Computed values

[MACE-MPA-0 (machine-learned potential)] Lu5ScZn5Si (Cmm2): G_Hill = 32.18 GPa, modulus of elasticity (Hill average) = 83.15 GPa, ω_max(Γ) of the simulation cell = 237.0 cm^-1, alloy formation enthalpy from the Cmmm parent compounds Sc6Zn5Si and Lu6Zn5Si = 2.985 meV atom⁻¹, ν_VRH = 0.292, polycrystalline longitudinal elastic wave velocity v_l = 3.568 km/s
[PET-OMat-S (machine-learned potential)] Eu4Zn7CuGa8 (I-42m, #121) (remark: not the ground state): G_Hill = 24.26 GPa, modulus of elasticity (Hill average) = 63.57 GPa, ω_max(Γ) of the simulation cell = 222.5 cm^-1, alloy formation enthalpy from the P4/nmm parent compounds EuCu2Ga2 and EuZn2Ga2 = 5.881 meV atom⁻¹, ν_VRH = 0.310, polycrystalline longitudinal elastic wave velocity v_l = 3.530 km/s
[PET-OMat-S (machine-learned potential)] Ta8Co (I4/mmm, #139): G_Hill = 48.87 GPa, modulus of elasticity (Hill average) = 135.1 GPa, c11 = 262.8 GPa, c12 = 152.7 GPa, c13 = 160.2 GPa, c33 = 257.1 GPa
[PET-OMat-S (machine-learned potential)] ordered Hg0.4Zn0.6S0.6Te0.4 (Cm, #8): G_Hill = 20.63 GPa, modulus of elasticity (Hill average) = 54.22 GPa, ω_max(Γ) of the simulation cell = 286.4 cm^-1, ν_VRH = 0.314, polycrystalline longitudinal elastic wave velocity v_l = 3.559 km/s, transverse acoustic velocity v_T in polycrystalline form = 1.853 km/s
[PET-MAD-S 1.6 (machine-learned potential)] Ba6Mg6As5PH6 (P31m, #157): G_Hill = 26.15 GPa, modulus of elasticity (Hill average) = 64.10 GPa, ω_max(Γ) of the simulation cell = 1156 cm^-1, alloy formation enthalpy from the P3m1 parent compounds BaMgAsH and BaMgPH = 0.200 meV atom⁻¹, ν_VRH = 0.226, polycrystalline longitudinal elastic wave velocity v_l = 4.161 km/s
[PET-OMAD-S+D3(BJ) (machine-learned potential)] ordered Ga0.4Al0.6As0.4Sb0.6 (R3m, #160): G_Hill = 28.53 GPa, modulus of elasticity (Hill average) = 73.71 GPa, c11 = 100.1 GPa, c12 = 38.79 GPa, c13 = 34.96 GPa, c33 = 114.1 GPa
[PBEsol] Mg2Cd2TeS3 (Cm): G_Hill = 16.03 GPa, modulus of elasticity (Hill average) = 43.65 GPa, ω_max(Γ) of the simulation cell = 360.6 cm^-1, alloy formation enthalpy from the Cm parent compounds MgCdTe2 and MgCdS2 = 47.63 meV atom⁻¹, ν_VRH = 0.361, polycrystalline longitudinal elastic wave velocity v_l = 4.309 km/s
[PET-OMat-S (machine-learned potential)] La3Rh2In3 (P-62m, #189): G_Hill = 15.47 GPa, modulus of elasticity (Hill average) = 42.77 GPa, c11 = 80.08 GPa, c12 = 56.00 GPa, c13 = 52.86 GPa, c33 = 67.13 GPa
[PET-OMat-S (machine-learned potential)] MgCd4Se5 (I-4): G_Hill = 15.82 GPa, modulus of elasticity (Hill average) = 42.46 GPa, c11 = 61.85 GPa, c12 = 33.79 GPa, c13 = 38.39 GPa, c33 = 57.23 GPa
[EAM (force field)] Ta4TiWMo10 (Cmmm): G_Hill = 101.6 GPa, modulus of elasticity (Hill average) = 267.0 GPa, ω_max(Γ) of the simulation cell = 286.2 cm^-1, alloy formation enthalpy from the I4/mmm parent compounds Ta2TiMo5 and Ta2WMo5 = -2.294 meV atom⁻¹, ν_VRH = 0.314, polycrystalline longitudinal elastic wave velocity v_l = 5.536 km/s
[PET-OMAD-S (machine-learned potential)] MgAuCu2 (I4/mmm, #139): G_Hill = 46.89 GPa, modulus of elasticity (Hill average) = 124.0 GPa, c11 = 155.9 GPa, c12 = 90.45 GPa, c13 = 102.1 GPa, c33 = 148.7 GPa
[SevenNet-0 (machine-learned potential)] Pt2Fe3Si2 (C2/m, #12): G_Hill = 40.70 GPa, modulus of elasticity (Hill average) = 114.4 GPa, ω_max(Γ) of the simulation cell = 319.4 cm^-1, ν_VRH = 0.405, polycrystalline longitudinal elastic wave velocity v_l = 4.745 km/s, transverse acoustic velocity v_T in polycrystalline form = 1.897 km/s
[PET-OMat-S (machine-learned potential)] LiTiFePt (F-43m, #216): G_Hill = 40.68 GPa, modulus of elasticity (Hill average) = 107.4 GPa, c11 = 136.3 GPa, c12 = 81.26 GPa, c44 = 52.83 GPa, ν_VRH = 0.320
[PET-OMat-S (machine-learned potential)] TiVWFe7Co2 (Cm, #8): G_Hill = 52.74 GPa, modulus of elasticity (Hill average) = 137.1 GPa, ω_max(Γ) of the simulation cell = 325.0 cm^-1, alloy formation enthalpy from the R3m parent compounds TiVWCo9 and TiVWFe9 = 2.701 meV atom⁻¹, ν_VRH = 0.300, polycrystalline longitudinal elastic wave velocity v_l = 4.382 km/s
[PET-MAD-S 1.6 (machine-learned potential)] Ga2Al3As3Sb2 (I-4m2): G_Hill = 35.00 GPa, modulus of elasticity (Hill average) = 87.71 GPa, c11 = 111.5 GPa, c12 = 23.07 GPa, c13 = 42.85 GPa, c33 = 92.42 GPa
[SevenNet-l3i5 (machine-learned potential)] BaCa2Ni3Sn3Ge6 (Fmm2, #42): G_Hill = 17.05 GPa, modulus of elasticity (Hill average) = 47.18 GPa, ω_max(Γ) of the simulation cell = 243.7 cm^-1, alloy formation enthalpy from the I4mm parent compounds BaNiSnGe2 and CaNiSnGe2 = 1.394 meV atom⁻¹, ν_VRH = 0.384, polycrystalline longitudinal elastic wave velocity v_l = 3.818 km/s
[vdW-DF] Rb2TiBr6 (Fm-3m): G_Hill = 6.32 GPa, modulus of elasticity (Hill average) = 16.32 GPa, c11 = 18.16 GPa, c12 = 10.52 GPa, c44 = 8.85 GPa, ν_VRH = 0.292
[EAM (force field)] Ti4Co16Cu3Ni (P-43m, #215): G_Hill = 61.91 GPa, modulus of elasticity (Hill average) = 163.6 GPa, ω_max(Γ) of the simulation cell = 441.8 cm^-1, alloy formation enthalpy from the F-43m parent compounds TiCo4Cu and TiCo4Ni = -0.038 meV atom⁻¹, ν_VRH = 0.322, polycrystalline longitudinal elastic wave velocity v_l = 5.561 km/s
[MACE-MPA-0 (machine-learned potential)] Cu2InSn (Pmc21, #26): G_Hill = 15.92 GPa, modulus of elasticity (Hill average) = 44.39 GPa, ν_VRH = 0.395, polycrystalline longitudinal elastic wave velocity v_l = 3.359 km/s, transverse acoustic velocity v_T in polycrystalline form = 1.401 km/s, θ_D^el = 178.5 K
[PET-MAD-S 1.6 (machine-learned potential)] Pd6Sb2P (P-62m, #189): G_Hill = 25.56 GPa, modulus of elasticity (Hill average) = 71.97 GPa, c11 = 187.1 GPa, c12 = 123.1 GPa, c13 = 113.8 GPa, c33 = 132.1 GPa
[PET-MAD-S 1.6 (machine-learned potential)] Sr2AsAt (R-3m): G_Hill = 13.42 GPa, modulus of elasticity (Hill average) = 34.23 GPa, ν_VRH = 0.275, polycrystalline longitudinal elastic wave velocity v_l = 2.936 km/s, transverse acoustic velocity v_T in polycrystalline form = 1.636 km/s, θ_D^el = 161.2 K
[PET-MAD-S 1.6 (machine-learned potential)] W8Ru (I4/mmm, #139): G_Hill = 128.1 GPa, modulus of elasticity (Hill average) = 327.7 GPa, c11 = 424.6 GPa, c12 = 161.5 GPa, c13 = 157.9 GPa, c33 = 426.2 GPa
[PET-OMat-S (machine-learned potential)] NbMoCuAl3 (P63mc, #186): G_Hill = 88.99 GPa, modulus of elasticity (Hill average) = 222.1 GPa, ω_max(Γ) of the simulation cell = 536.3 cm^-1, alloy formation enthalpy from the P63/mmc parent compounds Nb2CuAl3 and Mo2CuAl3 = 1.683 meV atom⁻¹, ν_VRH = 0.248, polycrystalline longitudinal elastic wave velocity v_l = 6.524 km/s
[PET-MAD-S 1.6 (machine-learned potential)] YScAs (P4/nmm, #129): G_Hill = 57.39 GPa, modulus of elasticity (Hill average) = 137.8 GPa, c11 = 137.2 GPa, c12 = 60.87 GPa, c13 = 33.60 GPa, c33 = 160.7 GPa
[PET-OMat-S (machine-learned potential)] La3CoGa3Sn2 (P-62m, #189): G_Hill = 31.26 GPa, modulus of elasticity (Hill average) = 80.09 GPa, c11 = 82.07 GPa, c12 = 43.10 GPa, c13 = 47.84 GPa, c33 = 115.5 GPa
[MACE-MPA-0 (machine-learned potential)] Ta5W2CN6 (P3m1, #156): G_Hill = 128.1 GPa, modulus of elasticity (Hill average) = 342.9 GPa, c11 = 551.2 GPa, c12 = 256.1 GPa, c13 = 230.9 GPa, c33 = 646.2 GPa
[MACE-MPA-0 (machine-learned potential)] ordered Al0.25Ga0.75P0.5As0.5 (I4/mmm, #139): G_Hill = 41.57 GPa, modulus of elasticity (Hill average) = 107.4 GPa, ν_VRH = 0.292, polycrystalline longitudinal elastic wave velocity v_l = 5.191 km/s, transverse acoustic velocity v_T in polycrystalline form = 2.815 km/s, θ_D^el = 358.7 K
[PET-MAD-S 1.6 (machine-learned potential)] PtAg3 (P-6m2, #187): G_Hill = 37.11 GPa, modulus of elasticity (Hill average) = 100.8 GPa, c11 = 208.0 GPa, c12 = 98.47 GPa, c13 = 70.30 GPa, c33 = 182.5 GPa
[MEAM (force field)] MnFe2Ni (P4mm, #99): G_Hill = 51.91 GPa, modulus of elasticity (Hill average) = 141.0 GPa, c11 = 267.8 GPa, c12 = 87.61 GPa, c13 = 140.5 GPa, c33 = 213.1 GPa
[MACE-MPA-0 (machine-learned potential)] TaW3 (Immm, #71): G_Hill = 132.2 GPa, modulus of elasticity (Hill average) = 351.7 GPa, ν_VRH = 0.330, polycrystalline longitudinal elastic wave velocity v_l = 5.321 km/s, transverse acoustic velocity v_T in polycrystalline form = 2.679 km/s, θ_D^el = 351.2 K
[SevenNet-l3i5 (machine-learned potential)] Ba8AgAs5 (I-4): G_Hill = 12.02 GPa, modulus of elasticity (Hill average) = 30.28 GPa, c11 = 44.03 GPa, c12 = 7.89 GPa, c13 = 9.85 GPa, c33 = 45.68 GPa
[PET-MAD-S 1.6 (machine-learned potential)] Sr8Mg (I4/mmm): G_Hill = 5.43 GPa, modulus of elasticity (Hill average) = 14.26 GPa, c11 = 14.03 GPa, c12 = 11.44 GPa, c13 = 12.25 GPa, c33 = 15.39 GPa